Simulation summary

amorphous InGaZnO₄, Ga atom (bonded to 4 O; to 5 O without the defect; 2.51 Å from the defect) at interstitial H (charge -1; as a hydroxyl; nearest metals Zn at 2.4 Å, Ga at 2.5 Å, Ga at 2.5 Å, In at 2.7 Å and Zn at 3.2 Å)
functional: r2SCAN meta-GGA
remark: such values missed their lab check; a learned potential made the glass; metals trap two of the electrons, and in HSE06 such forms are almost never as stable as charge +1; includes a lasting rearrangement of the glass
quadrupole coupling C_Q of ⁷¹Ga: 7.8 MHz
field-gradient asymmetry η: 0.34

isolated neutral Al–Sn atom pair, lowest electronic state found, classical scattering by the repulsive part of the potential, Al striking Sn at rest, by laboratory energy
functional: scalar-relativistic r²SCAN
remark: not checked against measurements
nuclear stopping cross section (at 123 eV): 142 eV Å²
nuclear stopping cross section (at 368 eV): 258 eV Å²
nuclear stopping cross section (at 1227 eV): 435 eV Å²

amorphous In2O3, O atom (bonded to 4 In; to 3 In without the defect; 3.27 Å from the defect) at interstitial H (charge -1; as a hydroxyl; nearest metals In at 2.4 Å, In at 2.5 Å, In at 2.6 Å, In at 2.8 Å and In at 3.1 Å)
functional: LAK on r²SCAN geometries
remark: such values missed their lab check; a learned potential made the glass; the structure isn't a minimum in HSE06; metals trap two of the electrons, and in HSE06 such forms are almost never as stable as charge +1; includes a lasting rearrangement of the glass
quadrupole coupling C_Q of ¹⁷O: 2.45 MHz

the reaction Mo(N(CH3)2)4(g) + 2 SiH3N(CH3)2(g) → MoSi2(s) + 6 HN(CH3)2(g)
functional: r²SCAN+rVV10//rev-vdW-DF2
remark: this method missed its lab check, putting depositions too far uphill
electronic reaction energy: -3.11 eV
reaction free energy with each gas at 1 bar (200 °C): -4.63 eV
reaction free energy with each gas at 1 bar (300 °C): -5.03 eV
reaction free energy with each gas at 1 bar (400 °C): -5.42 eV

gaseous niobium pentafluoride (NbF5), F atom (bonded to Nb; F-Nb 1.87 Å; one of 2 alike), isolated molecule
functional: r²SCAN on r²SCAN+rVV10 geometries
Bader charge of F (ground state): -0.63 e
Bader charge of F (with the core hole, counting its charge): 0.06 e

amorphous Si₃N₄ with 4.3 NH₂ and 4.3 NH per 100 Å² of surface, H2 adsorbed on a full inhibitor layer of acetylacetone (enol) (bound by Hacac + NH2* → C5H7O2* + NH3; 3.4 per nm²), 1.16 nm² cell
functional: ωB97M-V//r²SCAN+rVV10
remark: r2SCAN+rVV10 missed its lab check on layers' densities and losses; one patch of a glass that a learned potential made; the slab has a lower form
molecular adsorption energy (negative if bound): -0.09 eV

(111) surface of rhodium carrying 4.0 Cl per nm² on the terrace, etch step *RhCl + *Cl → RhCl2(g) (the Rh is an adatom, and takes Cl from the terrace), 0.99 nm² cell
functional: r²SCAN+rVV10
remark: not checked against measurements; r2SCAN+rVV10's magnetism here may be an artefact
reaction energy (to the adsorbed products, before desorption): -0.26 eV
reaction energy (to the adsorbed product in its lowest form found): -0.52 eV

TiO₂ in the rutile structure with Ti partially replaced by Ga and Ta (3 and 3, respectively, in 8 formula units), one quasi-random cell, stress-free, space group Imm2, the ideal rutile cell's axes a ≤ b
functional: DFT (PBEsol)
remark: not checked against measurements; its symmetry isn't settled; undoped rutile TiO2 comes out much too soft; includes local shifts around the defects
mean polar displacement of Ti along a: 0.000 Å
mean polar displacement of Ti along b: 0.000 Å
mean polar displacement of Ti along c: 0.118 Å

amorphous 2:1:1 indium-gallium-zinc oxide, O atom (bonded to 2 In and 1 Ga; 3.91 Å from the defect) at interstitial H (charge -1; as H on metal; nearest metals Zn at 1.6 Å, Ga at 1.8 Å, In at 3.0 Å, In at 3.2 Å and Zn at 3.3 Å)
functional: LAK on r²SCAN geometries
remark: such values missed their lab check; a learned potential made the glass; usually not the lowest form at this charge
quadrupole coupling C_Q of ¹⁷O: 4.92 MHz

W(110) (clean surface), inhibitor layer of hexanethiol (bound by HexSH → C6H13S* + ½ H2), 1.48 nm² cell
functional: r²SCAN+rVV10
remark: this method missed its lab check on layers' densities and losses
reaction energy per added molecule (from 0 to 0.7 per nm²): -3.06 eV
reaction energy per added molecule (from 0.7 to 1.3 per nm²): -3.18 eV
reaction energy per added molecule (from 1.3 to 2 per nm²): -3.04 eV
reaction energy per added molecule (from 2 to 2.7 per nm²): -2.98 eV
reaction energy per added molecule (from 2.7 to 3.4 per nm²): -2.49 eV
reaction energy per added molecule (from 3.4 to 4 per nm²): -3.14 eV

Y₃Al₅O₁₂ garnet, tungsten substitutional on aluminum (W_Al), on the 16a site with 6 O neighbours at a mean 1.92 Å
functional: HSE06 hybrid DFT
distance from the W atom to its nearest neighbour, O (charge 0): 2.09 Å
displacement of the W atom from the lattice site (charge 0): 0.00 Å
distance from the W atom to its nearest neighbour, O (charge -1): 2.07 Å
displacement of the W atom from the lattice site (charge -1): 0.22 Å

AlN(10-10), with one NH2 on each top Al and one H on each top N, after adsorbing 8.6 HF per nm², 0.93 nm² cell
functional: r²SCAN+rVV10
remark: a rebuilt layer, which a real surface needn't reach
mean Bader charge (added F bonded to 1 Al): -0.89 e
mean F-Al bond length (added F bonded to 1 Al): 1.739 Å